DFT results

amorphous Si₃N₄ surface with 4.3 NH₂ nm⁻² and 4.3 NH nm⁻², reaction [C7H5O2]* + MoO2Cl2 → Cl* + [C7H5O2]MoO2Cl at a full inhibitor layer of benzoic acid (bound by PhCOOH + NH2* → C7H5O2* + NH3; 4.3 per nm²), less one molecule per cell,, 1.16 nm² cell by optB88-vdW//r²SCAN+rVV10 (remark: not checked against measurements; its edge-sharing tetrahedra may be unusually reactive; one patch of a glass that a learned potential made; the slab has a lower form) → reaction energy (from the separated reactants to the separated products) 0.70 eV
h-BN (No. 194), yttrium atom occupying a boron lattice site (Y_B), in the growth that favours it most, with chemical potentials relative to the elements of -1.69 eV for Y and -0.42 eV for B by r²SCAN+rVV10 with HSE06 band edges (remark: not converged with the cell's size; an unsure finite-size correction; not checked against measurements) → formation energy with Fermi level at valence band top (charge +2) 3.88 eV
single W atom on suspended monolayer h-BN with a six-atom nanopore (one ring missing), 6 rim atoms each saturated by one H by HSE06+rVV10 on r²SCAN+rVV10 geometries (remark: not checked against measurements; the top is a crossing of two electronic states; a trap on the path costs more to leave; assumes that the spin changes freely) → barrier to pass through the sheet from where it lands 0.28 eV
gaseous GaMe(PH3)⁻, doublet, anion of: methyl(phosphine)gallium by ωB97X-D3(BJ) (remark: a structure keeps a stray imaginary mode; more diffuse functions might bind the anion more; the ion is at best metastable) → zero-point energy 1.596 eV
bare tetragonal SrTiO3(001), TiO2-ended by HSE06//r²SCAN+rVV10 (remark: the real surface's reconstruction is left out; a thin slab's edges, which may be those of its other face) → valence band maximum relative to the vacuum level -6.16 eV, conduction band minimum relative to the vacuum level -3.30 eV
pseudomorphic Pd on monolayer WSe2, 2 monolayers by r²SCAN+rVV10 → work function 4.94 eV, shortest distance from the first layer to substrate Se 2.53 Å, Bader charge per atom of the first layer 0.03 e, magnitude of the top layer's Hirshfeld spin moment per atom 0.54 μB, top layer's d-band centre relative to the Fermi level -1.59 eV
amorphous SiO₂ surface bearing 4.1 OH groups per nm², MoO2Cl2 adsorbed on a full inhibitor layer of butylphosphonic acid (bound by BuPO3H2 + OH* → PC4H10O3* + H2O; 3.4 per nm²), less one molecule per cell,, 1.45 nm² cell, gas at 10 Pa by transition-state theory on ωB97M-V//r²SCAN+rVV10 (remark: not checked against measurements; one patch of a glass that a learned potential made; the slab has a lower form; with estimated vibrations) → log10 of the equilibrium fractional coverage by the intact molecule, ignoring reactions (400 °C) -4.8
free pair of neutral palladium and osmium atoms, lowest electronic state found, spin-unrestricted by scalar-relativistic LDA (remark: unlike r2SCAN's) → net number of unpaired spins (1.2 Å apart) 0.00, net number of unpaired spins (1.4 Å apart) 0.00, net number of unpaired spins (1.6 Å apart) 2
Si(111):H (1 H per top Si), etch step (*Si)GeH2Cl + HCl(g) → *SiH + GeH2Cl2(g) (HCl breaking the last Ge-Si back bond), 1.15 nm² cell by r²SCAN+rVV10 (remark: this method missed its lab check on barriers) → activation barrier (from the adsorbed state) 1.83 eV, transition-state energy (relative to the separated reactants) 1.56 eV, reverse barrier (from the adsorbed products) 1.95 eV
gas-phase abstraction from VOCl₃ by atomic hydrogen to form VOCl₂ and HCl by transition-state theory with Eckart tunneling on ωB97M-V//ωB97X-D3(BJ) (remark: not checked against measurements; a lower saddle may exist) → log10 of the rate constant in cm³ molecule⁻¹ s⁻¹ (100 °C, high-pressure limit) -12.7, log10 of the rate constant in cm³ molecule⁻¹ s⁻¹ (200 °C, high-pressure limit) -12.1, log10 of the rate constant in cm³ molecule⁻¹ s⁻¹ (300 °C, high-pressure limit) -11.7, log10 of the rate constant in cm³ molecule⁻¹ s⁻¹ (400 °C, high-pressure limit) -11.3
4H-SiC (P63mc), P on Si's site next to interstitial C, 4H polytype, charge 0, spin 1/2, on the hexagonal site of Si, about Cs symmetry, nucleus: C with 1 C at 1.40 Å and 3 Si at 1.83 to 1.88 Å, 1.4 Å from the atom with the most spin by DD-PBE0 on HSE06 geometries → isotropic ¹³C hyperfine coupling a -5.00 MHz, axial ¹³C hyperfine coupling b (A∥ = a + 2b) 12.1 MHz, net spin on the atom (in its Voronoi cell) 0.123 electrons
bare (0001)-oriented ruthenium surface, O atom (bonded to 3 Ru of the surface; one of 3 alike) of reacted O3 (split into 3 × O (on Ru)), coverage 0.99 per nm² by r²SCAN+rVV10 (remark: other products may be lower) → shortest bond length O-Ru (to the surface) 1.96 Å, longest bond length O-Ru (to the surface) 2.03 Å, height above the adsorbate-free surface's top heavy atom 1.2 Å
interstitial H in a stack of orthorhombic Hf0.5Zr0.5O2 between TiN(111) electrodes, 2.6 Å inside the electrode from interface 1, 6.3×10¹³ per cm² by HSE06 (remark: one site in one model; run without spin) → Bader charge of the H atom -0.42 e
NiNbGe (No. 62), r2SCAN structure, axes b < a < c by r²SCAN+SOC → ballistic conductance per area (across the (111) plane) 0.356 ×10¹⁵ S/m²
amorphous HfO2 with 6.7 OH per nm², reaction O-H* + HfI4 → O-HfI3* + HI at a full inhibitor layer of butylphosphonic acid (bound by BuPO3H2 + OH* → PC4H10O3* + H2O; 3.3 per nm²), less one molecule per cell,, 1.19 nm² cell by optB88-vdW//r²SCAN+rVV10 (remark: not checked against measurements; from a constrained structure, not a true saddle; one patch of a glass that a learned potential made; the products lie above the transition state) → transition-state energy (relative to the separated reactants) -0.62 eV, shift of the transition-state energy by the inhibitor (inhibited less uninhibited surface, each at its best site) 1.36 eV
bare Mo(110), band of the twist of NH2 bonded to two Mo (one mode per cell) at the reacting site after the step NH3 → NH2* + H* (NH3 dissociates at a bond to H), 1.1 nm² cell by r²SCAN+rVV10 (remark: such values missed their lab check in r2SCAN+rVV10; the product may have lower forms) → harmonic wavenumber 645 cm-1, harmonic wavenumber with D in place of H 457 cm-1
O vacancy near the SiO₂/4H-SiC interface on the polar basal-plane faces, 0.9 Å into the amorphous SiO2 from interface 1, the Si face, (0001), of 4H-SiC against SiO2, at a site bonded to 2 Si by HISS (remark: one site in one model; the same calculation in HSE06 missed its lab check) → effective correlation energy U (charge +1) -1.23 eV
bare cubic TaN(100), distorted, HfI4 adsorbed, 1.54 nm² cell, gas at 10 Pa by transition-state theory on optB88-vdW//r²SCAN+rVV10 (remark: not checked against measurements; a structure isn't fully relaxed; its electronic state is in doubt; the ideal slab's distortion is peculiar to this cell) → log10 of the equilibrium fractional coverage by the intact molecule, ignoring reactions (250 °C) 0.0
amorphous Al₂O₃/amorphous SiO₂ heterostructure, Al atom (bonded to 4 O at 1.74 to 1.82 Å; 4.7 Å from the defect's centre; 1.9 Å into the amorphous Al2O3 from the interface) at interstitial H (charge +1; 1.9 Å into the amorphous SiO2 from the interface) in a stack by PBEsol ΔSCF on HSE06 geometries (remark: atoms' shifts narrowly missed their lab check; one small model of the interface; the frozen core made Al's shifts 12% off in test molecules) → core-level Al 2p binding-energy shift (relative to the mean line inside the amorphous Al2O3 without the defect) 0.68 eV, initial-state part of the Al 2p shift (relative to the mean line inside the amorphous Al2O3 without the defect) 0.56 eV, final-state (screening) part of the Al 2p shift (relative to the mean line inside the amorphous Al2O3 without the defect) 0.12 eV
an isolated pair of neutral S and Hg atoms, lowest electronic state found, relative to the separate atoms by scalar-relativistic PBE0 (remark: not checked against measurements) → interaction energy (0.7 Å apart) 612.7 eV, interaction energy (0.8 Å apart) 370.0 eV, interaction energy (0.9 Å apart) 225.6 eV, interaction energy (1 Å apart) 140.3 eV, interaction energy (1.1 Å apart) 89.02 eV, interaction energy (1.2 Å apart) 57.18 eV
gas-phase reaction As(OMe)3 + NH3 → As(NH2)(OMe)2 + MeOH by PBE0-D3(BJ) (remark: not checked against measurements; the barrier from the reactants' complex may be much higher) → activation enthalpy at 298 K (one step, from separated reactants) 114.7 kJ/mol, activation entropy at 298 K and 1 bar (one step, from separated reactants) -167 J/(mol K)
solution-phase reaction H₂O₂ + SiH₂(GeH₃)₂ → H₂O + SiH(OH)(GeH₃)₂ (solvent: water), undissociated molecules at 1 mol/L in pure water, no explicit solvent by DLPNO-CCSD(T)/CBS//B3LYP-D4 plus ωB97M-V/SMD solvation (remark: checked against only a few measurements) → Gibbs energy of reaction at 25 °C -413.0 kJ/mol
second intermediate in the aqueous cleavage of the Al-O bond of Al(OH)2(H2O)-OSi(OH)3 (a cluster model of a silicate of Al) by HF2⁻, 3 further explicit waters, etchant at 1 mol/L, a path on which the metal first binds the new group; at this point: with the bond whole and a new group other than water on the metal by ωB97M-V/SMD//B3LYP-D4 → Al-O Wiberg bond order (bond to the leaving group) 0.58, intrinsic atomic orbital charge on the central Al 1.60 e, intrinsic atomic orbital charge on the leaving O -1.07 e
otherwise clean GaN(10-10), strained by +3.0% in its plane, reaction CH3* + H* → CH4(g) (recombinative desorption) at two bonded surface atoms (Ga-CH3 and N-H), 1.40 nm² cell by transition-state theory on rev-vdW-DF2//r²SCAN+rVV10 (remark: r2SCAN+rVV10 missed its lab check on barriers) → log10 of the rate constant of crossing the barrier in s⁻¹ (700 °C) 2.1, log10 of the rate constant of crossing the barrier in s⁻¹ (900 °C) 4.0, log10 of the rate constant of crossing the barrier in s⁻¹ (1100 °C) 5.4
surface reaction WOF₄* + B* ⟶ WOF₃* + BF* on the W(110) slab by r²SCAN+rVV10//rev-vdW-DF2 (remark: the same calculation in rev-vdW-DF2 missed its lab check) → activation barrier from the separately adsorbed reactants 0.87 eV
a-InGaZnO₄ at a low density of 4.75 g/cm³, O atom (bonded to 1 In, 1 Ga and 2 Zn at 1.91 to 2.14 Å), defect-free, quenched sample 2 by r²SCAN with semicore states (remark: such values missed their lab check; a learned potential made the glass; the sign means little, as η is near 1) → quadrupole coupling C_Q of ¹⁷O -1.36 MHz
coherently strained Nb film on a WSe₂ monolayer, 3 monolayers by r²SCAN+rVV10 → work function 4.13 eV, shortest distance from the first layer to substrate Se 2.61 Å, Bader charge per atom of the first layer 0.49 e, magnitude of the top layer's Hirshfeld spin moment per atom 0.62 μB, top layer's d-band centre relative to the Fermi level 0.91 eV
the aqueous cleavage of the Si-N bond of Si(NH2)2F-NHSiH3 (a cluster model of silicon nitride) by HF, no further explicit waters, etchant at 1 mol/L, associative path by DLPNO-CCSD(T)/CBS//B3LYP-D4 plus ωB97M-V/SMD solvation (remark: this method missed its lab check) → Gibbs energy of the reactant complex relative to the separated reactants (25 °C) -3.3 kJ/mol, Gibbs energy of the first transition state relative to the separated reactants (Si-F forms and H transfer, 25 °C) 58.6 kJ/mol, Gibbs energy of the intermediate relative to the separated reactants (adduct, 25 °C) -38.5 kJ/mol, Gibbs energy of the second transition state relative to the separated reactants (Si-N breaks, 25 °C) -37.2 kJ/mol, Gibbs energy of the product complex relative to the separated reactants (25 °C) -47.1 kJ/mol
fcc polycrystalline Cu interconnect with a 1 nm dielectric liner, trench twice as deep as wide, 295 K, diffuse walls, grains as long as the conductor is wide by r²SCAN + a Boltzmann-Landauer line model (remark: not checked against measurements; some of the line model's inputs missed their lab checks; the grain boundaries' resistance may not be converged; the grain boundaries' resistance may depend on the cell) → resistance per length (8 nm wide trench) 1340 Ω/μm, resistance per length (10 nm wide trench) 632 Ω/μm, resistance per length (15 nm wide trench) 176 Ω/μm, resistance per length (20 nm wide trench) 75.1 Ω/μm, resistance per length (50 nm wide trench) 6.29 Ω/μm, resistance per length (12 nm wide trench) 351 Ω/μm
non-crystalline In–Ga–Zn oxide with [In]:[Ga]:[Zn] = 1:3:2, O atom (bonded to 1 In, 1 Ga and 2 Zn; 3.25 Å from the defect) at interstitial H (charge +1; as a hydroxyl; nearest metals Ga at 2.4 Å, Zn at 2.5 Å, Zn at 2.8 Å, Zn at 2.9 Å and Zn at 2.9 Å) by HSE06 on r²SCAN geometries (remark: such values missed their lab check; a learned potential made the glass) → quadrupole coupling C_Q of ¹⁷O -3.78 MHz
monoclinic P21/c HfO₂ with 12.5% cation-site Al doping and 3.12% of O sites vacant for charge compensation, clamped to the polar phase's (111) plane at +2% biaxial strain, in its own lowest orientation, one quasi-random Hf28Al4O62 cell by r²SCAN+rVV10 (remark: the monoclinic phase is strongly distorted) → mean Born effective charge of Al 3.21 e, mean Born effective charge of Hf 5.14 e, mean Born effective charge of O -2.53 e
S substituting for Ni at the coincidence interface of NiAl(110) with O-terminated α-quartz SiO2(0001), substituting for Ni 0.3 Å from the interface plane, one solute atom per 1.74 nm², matched at 15:8 surface cells, rotated by 30°, SiO2 strained by 2.9% and 0.8% by r2SCAN (remark: not checked against measurements; an idealized interface, with no sites tried inside the SiO2; the partner has distorted; the solute relaxes over 1 Å off that site) → segregation energy from a substitutional site in bulk NiAl (negative if bound) -3.13 eV